hcp Ru(0001) / Ta-terminated CuAl2-type Ta2Si(110) junction, bottom layer named first, 13:4 surface-cell coincidence, residual strain ≤ 1.8%, close-packed rows at 15° to those of the preceding crystal / DFT-r2SCAN (remark: an idealized interface; a lower structure may exist) / net Bader charge per area of the lower Ru: -6.7 e/nm² / net Bader charge per area of the upper Ta2Si: 6.7 e/nm²